DFT results

2H-niobium ditelluride [P63/mmc], neutral Te on the Nb site (Te_Nb), cell size N_atoms = 24; r²SCAN+D3(BJ); density of states within about 0.4 eV of the Fermi level: 0.579 states/eV per atom
Sc-Sn compound Sc5Sn3 [P63/mcm], Sn-site Bi (Bi_Sn), 1 of 12 replaced; HSE06; density of states within about 0.4 eV of the Fermi level: 0.500 states/eV per atom
cesium rubidium mercury fluoride (CsRbHgF6) [P3m1]; optB86b-vdW (remark: doubtful: the average over energy may be far from the value at the Fermi level itself, and can even change the other way); density of states within about 0.4 eV of the Fermi level: 0.602 states/eV per atom
palladium cadmium phosphide (Pd5CdP) [P4/mmm], neutral Pd on the Cd site (Pd_Cd), cell size N_atoms = 28; HSE06; density of states within about 0.4 eV of the Fermi level: 0.327 states/eV per atom
CeCo2B2C [I4/mmm]; SG4; density of states within about 0.4 eV of the Fermi level: 0.812 states/eV per atom
PtSeTe [P3m1]; optB88-vdW; density of states within about 0.4 eV of the Fermi level: 0.351 states/eV per atom
NbSn3S7Se [P3m1], Sb substituting for Se, 1 in 4; HSE06+D3(BJ); density of states within about 0.4 eV of the Fermi level: 0.136 states/eV per atom
ordered Sn0.6Ge0.4 [Cm], Ge-site In (In_Ge) (next to 3 Ge and 1 Sn), 1 of 12 replaced; r2SCAN; density of states within about 0.4 eV of the Fermi level: 0.142 states/eV per atom
Ir3PtGe4 [Pm]; rev-vdW-DF2; density of states within about 0.4 eV of the Fermi level: 0.374 states/eV per atom
titanium tantalum aluminum carbide (TiTa2AlC2) [P63/mmc]; BEEF-vdW; density of states within about 0.4 eV of the Fermi level: 0.287 states/eV per atom
hcp silver, Ta on a lattice site (Ta_Ag), 1 of 36 replaced; r²SCAN+SOC; density of states within about 0.4 eV of the Fermi level: 0.346 states/eV per atom
barium iron silicide (BaFeSi3) [I4mm]; r2SCAN; density of states within about 0.4 eV of the Fermi level: 0.788 states/eV per atom
Fe-Ni compound FeNi2 [P-62m]; HSE06 (remark: doubtful: the cells may be in different spin or electronic states, so their differences needn't come from the stated change); density of states within about 0.4 eV of the Fermi level: 0.335 states/eV per atom; spin polarisation near the Fermi level: -33.57 %; largest spin moment on one atom: 3.258 μB
barium iron selenide (BaFe2Se4) [I4/m]; PBEsol (remark: not the ground state; doubtful); density of states within about 0.4 eV of the Fermi level: 0.804 states/eV per atom
Au-Al compound AuAl7 [Fm-3m], Al-site Ge (Ge_Al) (next to 12 Al), 1 of 56 replaced; vdW-DF2 (remark: doubtful); density of states within about 0.4 eV of the Fermi level: 0.417 states/eV per atom
ordered In0.5Ga1.5NAs [Pm], neutral vacant Ga site (Va_Ga) (site 1 of 3), cell size N_atoms = 32; r²SCAN+SOC; density of states within about 0.4 eV of the Fermi level: 0.126 states/eV per atom